Simulation summary

Q: What does G0W0 from r2SCAN, plus r2SCAN's shift by spin-orbit coupling give for zinc-blende GaAs in F-43m (on the r2SCAN structure)?
A: The theoretical least direct gap is 1.35 eV.
When GaAs (F-43m) is measured, the band gap is 1.35 eV (cubic).

Q: What does rev-vdW-DF2 give for K3GdF6 in No. 14?
A: The net magnetic moment is 0.7 μB/atom.